Simulation summary

crystal; theory; remark; ΔE_f [CH₄(g)/H₂(g) reference] [eV]
CH₂CCCH* on Rh(211); rev-vdW-DF2; this method missed its lab check; 3.60